First-principles data

When the reaction SiH3N(CH3)2* → SiH2N(CH3)2* + H* on Ni-terminated δ-Ni2Si(100) (axes b < a < c) precovered with 5.7 CO per nm² (1.05 nm² cell) is calculated with rev-vdW-DF2 (remark: this method missed its lab check on clean surfaces' barriers; the layer rearranges into a higher form than its reference, and a lower one may exist), the apparent activation barrier, referenced to the gas-phase reactant is -1.56 eV and the ΔE<sub>a</sub>,app (covered − clean), with gas-phase reference states is 0.54 eV.
We ran rev-vdW-DF2 on the reaction SiH2I2* → SiHI2* + H* on Si-terminated C54-TiSi2(111) precovered with 3.9 (Cp) per nm² (1.82 nm² surface supercell) (remark: this method missed its lab check on clean surfaces' barriers; the layer has a lower arrangement that the search missed; the layer rearranges into a higher form than its reference, and a lower one may exist; any barrier to entering the layer is left out; only an estimate, as no saddle converged) and found that its apparent activation barrier, referenced to the gas-phase reactant is 0.60 eV.
When the reaction Ir(CH2CHCHCH2)(Cp)* → Ir(CH2CHCCH2)(Cp)* + H* on Ir(111) precovered with 5.6 CO per nm² (1.61 nm² surface supercell) is calculated with optB88-vdW//rev-vdW-DF2 (remark: the same calculation in rev-vdW-DF2 missed its lab check on clean surfaces' barriers; the barrier may be too low, as DFT didn't follow the whole path; any barrier to entering the layer is left out; the saddle is mainly another motion than the bond's breaking), the apparent activation barrier, referenced to the gas-phase reactant is -0.80 eV.
We ran optB88-vdW//rev-vdW-DF2 on the reaction Mo((CH3)3CN)2Cl2* → Mo((CH3)3CN)Cl2* + (CH3)3CN* on Mo(110) precovered with 9.1 CO per nm² (1.75 nm² cell) (remark: the same calculation in rev-vdW-DF2 missed its lab check on clean surfaces' barriers; the barrier may be far too high, as the path may not begin at the reactant's lowest pose; the surface itself rearranges; the layer rearranges into a higher form than its reference, and a lower one may exist; any barrier to entering the layer is left out; only an estimate, as no saddle converged) and found that its apparent activation barrier, referenced to the gas-phase reactant is -0.94 eV.
When TaBr<sub>5</sub>* → TaBr<sub>4</sub>* + Br* on H-precovered, Al-terminated Al<sub>3</sub>Ta(110) (17.2 H/nm²) (1.4 nm² surface supercell) is calculated with rev-vdW-DF2 (remark: this method missed its lab check on clean surfaces' barriers; the saddle has no imaginary mode on a rigid slab; the surface itself rearranges; the layer rearranges into a higher form than its reference, and a lower one may exist; the search may have missed a lower arrangement of the layer; may include a further rebuilding of the surface; any barrier to entering the layer is left out; the saddle is mainly another motion than the bond's breaking), the apparent activation barrier, referenced to the gas-phase reactant is -1.15 eV.
We ran RPBE//rev-vdW-DF2 on the reaction ScCp2Cl* → Sc(cyclo[CCHCHCHCH])CpCl* + H* on Al/Sc-terminated Al3Sc(111) precovered with 3.4 CH3CH(CH2)CH3 per nm² (2.03 nm² surface supercell) and found that its apparent activation barrier, referenced to the gas-phase reactant is 3.93 eV.
When the Co(CH<sub>2</sub>CHCH<sub>2</sub>)(CO)<sub>3</sub>* → Co(CH<sub>2</sub>CHCH<sub>2</sub>)(CO)<sub>2</sub>* + CO* step on a mixed Co/Si-terminated CoSi(100) slab carrying 6.4 co-adsorbed Cl per nm² (1.56 nm² surface supercell) is calculated with rev-vdW-DF2 (remark: this method missed its lab check on clean surfaces' barriers; the barrier may be too high, as the path starts above the reactants' lowest state; the saddle has no imaginary mode on a rigid slab; the surface itself rearranges; the layer rearranges into a higher form than its reference, and a lower one may exist), the apparent activation barrier, referenced to the gas-phase reactant is 0.41 eV.
When the dissociation of adsorbed HCOOH into adsorbed CHOH and O on PF<sub>3</sub>-precovered Rh(111) (3.0 PF<sub>3</sub> per nm²) (1.01 nm² surface supercell) is calculated with rev-vdW-DF2 (remark: this method missed its lab check on clean surfaces' barriers; the barrier may be too high, as the path starts above the reactants' lowest state; any barrier to entering the layer is left out), the apparent activation barrier, referenced to the gas-phase reactant is 0.22 eV.